{"formula": "Nb5C4N", "sg": "R-3m", "case": "at 10 GPa", "xc": "AM05", "average DOS within approximately ±0.2 eV of the Fermi level [states/eV per atom]": 0.372}
{"formula": "ZnAs2", "sg": "I4122", "xc": "DFT-r2SCAN", "calculated minimum vertical band gap [eV]": 1.108, "measured": "ZnAs2 (P21/c): band gap 0.92 eV"}